Computed values

BaLaTe2 in R-3m, +1% biaxial strain in the (0001) plane
functional: hybrid DFT (HSE06)
lowest optical-branch frequency at the BZ center (negative for an imaginary mode): 82.61 1/cm